First-principles data

| crystal | symmetry | case | functional | remark | result |
|---|---|---|---|---|---|
| substitutional Cl on the O site in amorphous Ga-Zn-O (Ga:Zn = 1:1) | - | O site, d(Ga–O) = 1.84, 1.89 Å and d(Zn–O) = 1.91 Å in the defect-free cell | DD-PBE0 | a learned potential made the glass; not checked against measurements; one site in one model; includes a lasting rearrangement of the glass | Fermi level, counted upwards from the conduction band minimum, at which the ion takes two electrons and parts into a neutral O vacancy and a distant ion (charge +1) -0.44 eV |
| AlAs | F-43m | under a constant hydrostatic pressure of 8 GPa, in tension along [100], other stresses relaxed, stress and strain counted from the hydrostatic state | r2SCAN meta-GGA | - | transverse strain along [010] at 15% tensile strain -4.6 %; transverse strain along [010] at 17.5% tensile strain -5.1 %; transverse strain along [010] at 20% tensile strain -5.6 % |
| O_i near the SiO2/Si0.5Ge0.5(001) interface, Si0.5Ge0.5 coherently strained to Si | - | 0.9 Å into the Si0.5Ge0.5 from interface 2, bonded to 2 Si at charge 0, bonded to 2 Si at charge -2, Fermi level at the VBM of Si0.5Ge0.5, against O2 molecules | r2SCAN meta-GGA | one site in one model; its depth differs with its charge; not checked against measurements | formation energy for a defect charge of -2 0.11 eV |
| wurtzite GaN | - | Li–Mn defect pair (Li_Ga–Mn_Ga), charge -1, Cs symmetry, local vibrational mode: the 2nd highest of 7, in a phonon gap | r2SCAN meta-GGA | its lab check passed, but had no case like this | harmonic wavenumber 523 cm⁻¹ |
| amorphous InGaZnO4 (cooled at 270 K/ps) | - | H on metal at an O vacancy holding one H (charge -1; with two electrons trapped on metals) | LAK on r2SCAN geometries | such values missed their lab check, which had only other elements; a learned potential made the glass; most sites may ionize in a larger cell; some sites aren't minima in HSE06; some sites include a lasting rearrangement of the glass; most sites are probably less stable than at charge +1 | mean magnitude of the ²H quadrupolar coupling constant C_Q over 26 sites 0.069 MHz; smallest absolute ²H quadrupole coupling constant C_Q among 26 sites 0.039 MHz; max abs(C_Q) for ²H over 26 sites 0.103 MHz; ²H NQCC (C_Q) magnitude scatter (1σ, N = 26 sites) 0.019 MHz; average of abs(C_Q) for hydrogen-2 over the 4 sites where it is bound to 1 Ga and 1 Zn 0.070 MHz |
| amorphous In2O3 | - | O atom (bonded to 4 In at 2.10 to 2.20 Å), non-defective cell, melt-quench realization 6 | HSE06 on r2SCAN geometries | such values missed their lab check; a learned potential made the glass | C_Q(¹⁷O) -1.51 MHz |
| 4H-SiC | - | pair made of P on the C site and vanadium on the Si site, 4H polytype, charge +1, spin 1/2, on the quasi-cubic site of C and the quasi-cubic site of Si, about Cs symmetry, nucleus: Si with 4 C at 1.86 to 1.93 Å, 2.69 Å from the atom with the most spin, mean of 2 alike | DD-PBE0 on HSE06 geometries | the isotropic part lacks core polarization | isotropic ²⁹Si hyperfine parameter A_iso -29.7 MHz; b(²⁹Si) (A∥ = a + 2b) -1.21 MHz |
| monoclinic ZrO2 | P21/c | Sc on Zr's site next to a vacancy of O, charge 0, spin 1/2, on the O site with 3 Zr at a mean 2.09 Å, about C1 symmetry | DD-PBE0 on HSE06 geometries | - | total net spin on oxygen atoms 0.30 electrons; total net spin on scandium atoms 0.12 electrons; total net spin on zirconium atoms 0.57 electrons |
| wurtzite ZnO | - | Ag–Ga defect pair (Ag_Zn–Ga_Zn), charge +1, spin 1/2, about C1 symmetry, nucleus: Ag with 4 O at 2.08 to 2.43 Å, part of the defect and with the most spin | r2SCAN on HSE06 geometries | - | site spin magnetisation (Voronoi-cell integration) 0.374 electrons |
| amorphous In-Zn oxide (In:Zn = 2:1) | - | In atom (bonded to 5 O; 2.96 Å from the defect) at an O vacancy (charge 0; the missing O was bonded to 3 In and 1 Zn; nearest metals In at 2.0 Å, In at 2.1 Å, In at 2.5 Å, Zn at 2.8 Å and In at 3.0 Å) | r2SCAN meta-GGA | not checked against measurements; a learned potential made the glass; it may ionize in a larger cell; with the core hole its sign may differ | initial-state ΔBE(In 1s) vs. the In mean in the defect-free film 0.34 eV; In 1s binding energy shift without final-state effects, relative to the same atom in the absence of the defect -0.04 eV |
| HCO* → CH* + O* on the Si-terminated Mo5Si3(110) surface | - | - | rev-vdW-DF2 | not checked against measurements | reaction energy for separately adsorbed reactants and products -1.46 eV |
| grain-boundary diffusion of Ge along the (10-12)[1-210] symmetric tilt boundary of hcp Ru | - | - | RPBE | the same calculation in r2SCAN missed its lab check | energy barrier for migration along [1-210] of the pair formed by Ge on a Ru site and a Ru vacancy 2.07 eV; energy barrier for migration along [10-1-1] of the pair formed by Ge on a Ru site and a Ru vacancy 2.54 eV; Ge interstitial(cy) migration barrier along [1-210] 0.87 eV |
| α-cristobalite SiO2(101) with 4.9 single silanols per nm² | - | band of the Si-O stretch of O bonded to Si and Ta (mixed with the Ta-O stretch of O bonded to Si and Ta; one mode per cell) at the reacting site after the step Ta-O-H* + HfCl4 → Ta-O-HfCl3* + HCl (earlier: TaCl5 binds at O-H and loses Cl as HCl, then H2O replaces the grafted group's Cl with OH, releasing HCl (four times)), 1.6 nm² cell | r2SCAN+rVV10 | not checked against measurements; the product may have lower forms | infrared intensity per cell for polarization perpendicular to the surface 320 km/mol |
| diamond(100)-(2×1), with one H on each dimer atom | - | removal of one surface atom as CH(g), 1.01 nm² cell | r2SCAN+rVV10 | not checked against measurements; an upper bound | energy cost of removal at the easiest site found, with any ligands abstracted from the surface 10.74 eV |
| rutile (TiO2) | - | Ru on the Ti site (Ru_Ti), spin state with total moment 1 μB for defect charge -1 and 0 μB for defect charge -2 | r2SCAN meta-GGA | depends on the cell's size; this method missed its lab check | ε(−/2−) − Ev 1.87 eV; Ec − ε(−/2−) 0.35 eV |
| O_i defect in amorphous In-Ga-Zn oxide, cation ratio In:Ga:Zn = 3:1:1 | - | site hosting a peroxo group at defect charge 0, one O having Zn and In neighbors at 1.99 and 2.18 Å respectively, its partner three In at 2.15, 2.24 and 2.64 Å | HSE06 hybrid DFT | a learned potential made the glass; not checked against measurements, and a related check on crystals missed; a single hole may be bound too weakly; one site in one model | Ec − ε(0/−) -0.06 eV; ε(0/−) − Ev 2.24 eV |
| Si-site vacancy close to the interface of a ZrO2/SiO2 bilayer on Si(001) | - | SiO2 on the upper Si(001) face, interface 1, 7.2 Å into the Si, site with 4 Si bonds, EF = E_VBM(Si), μ from Si | HSE06 hybrid DFT | one site in one model; a nearby site is lower; a lower state of another sort isn't counted; not checked against measurements | formation energy for a defect charge of +2 4.07 eV; formation energy for a defect charge of +1 3.97 eV; formation energy for a defect charge of 0 4.23 eV |
| rearranged form of bare monoclinic HfO2(001), then modified (O replaced by 2 Cl: 5.7 per nm²) | - | recoil ejection of HfCl4 from the surface, kick along the outward normal to the group HfCl4 as a whole with ligands that it shared with its neighbours, which has 1 Hf-O and 2 Cl-Hf bonds to the surface and whose Hf lies 1.98 Å below the highest atom, 1.06 nm² cell at 0 K | r2SCAN molecular dynamics | not checked against measurements; may be off, as the trajectory didn't conserve energy well; the threshold for a recoil of one of its atoms alone could be quite different | Eth for recoil ejection 3.70 eV; recoil threshold energy normalised by the frozen-atom removal energy 0.89 |
| HfSi2 | Cmcm | C49 structure, axes c < a < b, in tension along [001], other stresses relaxed | r2SCAN meta-GGA | past the first instability in r2SCAN | volume change at 26.2% tensile strain 12.7 % |
| overall reaction 5 Ti[N(CH3)2]4(g) + 6 SiH3Cl(g) → Ti5Si3(s) + 3 SiH2Cl2(g) + 20 CH3NCH2(g) + 16 H2(g) | - | - | ωB97M(2) with measured sublimation enthalpies and rev-vdW-DF2's formation energy of the solid | the same calculation in ωB97M-V missed its lab check | ΔrH(298 K) 21.91 eV |
| Mo3Al | Pm-3n | free-standing 1.42 nm thick (100) film, 11 atomic layers, both faces Al/Mo-terminated, 300 K, current along the less conductive in-plane <100> axis | PBEsol on rescaled r2SCAN geometries | not checked against measurements | ballistic Landauer conductance per unit width at μ − EF = -0.2 eV 9.59 G₀/nm; ballistic Landauer conductance per unit width at μ − EF = -0.1 eV 10.1 G₀/nm; ballistic Landauer conductance per unit width at μ − EF = +0.1 eV 10.3 G₀/nm; ballistic Landauer conductance per unit width at μ − EF = +0.2 eV 11.3 G₀/nm |
| the reaction Al(N(CH3)2)2(Me-amd)* → Al(N(CH3)2)2* + Me-amd* on Al/Cu-terminated θ-CuAl2(101) | - | Me-amd: N,N'-dimethylacetamidinate | harmonic transition-state theory on rev-vdW-DF2 | this method missed its lab check on barriers; the surface itself rearranges | log10(kf/s⁻¹) at 200 °C 8.7; log10(kf/s⁻¹) at 300 °C 9.7; log10(kf/s⁻¹) at 400 °C 10.4; log10 of the reverse rate coefficient in s⁻¹ per surface site at 300 °C, for unit coverages of the reacting species 9.7; log10 γ at 300 °C, γ = reaction probability per gas-surface collision 0.0 |
| HF2⁻/NH4⁺ etching of the Ge-H bond of the GeH2(SiH3)-H cluster (model for SiGe) in water | - | microsolvated by 3 additional H2O, c(preassociated etchant) = 1 mol/L, direct path without an adduct | ωB97M-V/SMD//B3LYP-D4 | this method missed its lab check; ωB97M-V's barriers for Ge and SiGe are far above those from measured etch rates | gas-phase electronic contribution to ΔG‡ at 25 °C 71.9 kJ mol⁻¹; solvation contribution to the Gibbs free energy of activation (implicit solvent, 25 °C) 10.7 kJ mol⁻¹; contribution of the zero-point energy change to the free energy of activation at 25 °C 0.6 kJ mol⁻¹; thermal enthalpy part of the Gibbs energy barrier at 25 °C 1.0 kJ mol⁻¹; contribution of the entropy of activation to ΔG‡ at 25 °C (−TΔS‡) 47.2 kJ mol⁻¹ |
| solid Gd(C9H19N2)(C5Me5)2 (C9H19N2 has SMILES CCC(=NC(C)C)[N-]C(C)C) | - | molecular crystal, SG P21/c, 4 f.u./primitive cell, hypothetical packing modeled on the Y analog | r2SCAN+rVV10//rev-vdW-DF2 | the same calculation in rev-vdW-DF2 missed its lab check on differences between like compounds | static energy of sublimation ΔE_sub, phonons and molecular vibrations excluded 156.9 kJ mol⁻¹; heat of sublimation at 298 K (approximated as static energy − 2RT) 152.0 kJ mol⁻¹ |
| pristine (0001) facet of α-phase Al2O3 | - | C atom (bonded to 2 H, N and C; 3.3 Å above the adsorbate-free surface's top heavy atom; one of 2 alike) of intact adsorbed Ta(NtBu)(NEt2)3, surface coverage 0.73 nm⁻² | HSE06 ΔSCF on r2SCAN+rVV10 geometries | its lab check passed, but had no case like this; partly dissociated, with a bond stretched by over 18% | C 1s core ionization energy (relative to the vacuum level of the surface with no adsorbate, calibrated using one experimental peak) 290.79 eV |
| Pca2_1 Hf0.5Zr0.5O2(111) ferroelectric capacitor with Pt(111) electrodes under short-circuit boundary conditions | - | 6 cation planes thick, ordered alloy, fcc Pt strained to fit the film, abrupt single-domain model, polarization counted from cubic fluorite, with La in place of all the outermost cations and 1/2 O removed for each outermost cation at its top interface, at the top electrode | RPBE on r2SCAN+rVV10 geometries | the same calculation in r2SCAN+rVV10 missed its lab check; an electrode reconstructed; includes any change in the interface's bonding | electron barrier with polarization pointing away from the electrode minus that with it pointing toward the electrode 0.36 eV |
| the reaction HCOOH* + Cl* → HCOO* + HCl* on Rh(211) precovered with 5.6 Cl per nm² | - | 1.07 nm² cell | RPBE//rev-vdW-DF2 | the saddle has no imaginary mode on a rigid slab | activation barrier from reactants adsorbed at infinite separation 0.70 eV; transition-state energy relative to the separately adsorbed products 0.09 eV; transition-state destabilization relative to the clean surface, both energies referenced to the gas (positive = less stable) 1.53 eV |
| hydroxylated β-Ga2O3(010) at a terminal OH coverage of 5.8 nm⁻² and a bridging OH coverage of 5.8 nm⁻² | - | surface Ga atom (bonded to 3 O, and to 2 F of the adsorbate; 1.5 Å below the adsorbate-free surface's top heavy atom) beside reacted MoF6 (split into F5MoO (with O from the slab, on Ga) and F (on Ga)), surface coverage 0.73 nm⁻² | r2SCAN ΔSCF on r2SCAN+rVV10 geometries | its lab check passed, but had no case like this; other products may be lower | XPS chemical shift of Ga 2p3/2 from the substrate component 0.41 eV; initial-state Ga 2p3/2 chemical shift referenced to the substrate signal 0.12 eV; Ga 2p3/2 core-level shift from the substrate line (final-state part only) 0.29 eV |
| the gas-phase ligand exchange Ti(N(CH3)2)3Cp + AlCl3 → Ti(N(CH3)2)2CpCl + Al(N(CH3)2)Cl2 | - | - | ωB97X-D3(BJ) | - | entropy of reaction at 298 K and 1 bar 3.0 J/(mol K); ΔZPE of reaction 4.1 kJ mol⁻¹ |
| amorphous hydrogenated silicon carbide (a-SiC:H) containing 42 at.% hydrogen (Si40C44H60 model) | - | reaction Si-C + H2S → Si-SH + H-C of one molecule with one Si-C bond, at the TS of a representative 1.88 Å Si–C bond, attacked Si with 4 C neighbours, leaving C with 2 H and 2 Si at 107°, 108°, 111° to the bond | r2SCAN+rVV10 | the glass is a bond-switching model | magnitude of the imaginary frequency with all other glass atoms fixed 23 cm⁻¹; separation between the Si under attack and the departing C 2.76 Å; d(Si–S) between the attacked atom and the S from the molecule 2.99 Å; distance between the attacking molecule's sulfur and the transferring hydrogen 2.39 Å; distance of the transferred hydrogen atom from the leaving carbon atom 1.12 Å |
| bare Pd(111) | - | surface Pd atom (bonded to 9 Pd, and to Co of the adsorbate; 0.1 Å above the adsorbate-free surface's top heavy atom; one of 2 alike) beside the adsorbed product of the step CoCp(CO)2 → Co(C5H5)(CO)* + CO*, coverage 0.95 per nm² | RPBE ΔSCF on r2SCAN+rVV10 geometries | its lab check passed, but had no case like this; may be in another magnetic state; the product may have lower forms | Pd 3d5/2 binding energy (referenced to the Fermi level, calibrated to one measured line) 335.15 eV; XPS chemical shift of Pd 3d5/2 from the substrate component 0.07 eV |
| (Zn, La) co-substituted perovskite CaTiO3 (1 Zn on Ti sites and 2 La on Ca sites per 8 formula units) | - | most favorable arrangement found, cell and ions relaxed, space group P1, referred to pseudo-cubic axes a ≤ b ≤ c | r2SCAN+rVV10 | this method missed its lab check; the perovskite cell's tilts and polarity may come from its cation order; the cell is polar, so this may be a frozen ferroelectric's response | soft-mode frequency along the a axis 82 cm⁻¹; soft TO mode frequency for E ∥ b 106 cm⁻¹; soft phonon frequency for polarization along c 87 cm⁻¹; fractional soft-mode contribution to ε_ion along a 0.38; fractional soft-mode contribution to ε_ion along b 0.12; proportion of the ionic dielectric response along c arising from the soft phonon 0.13 |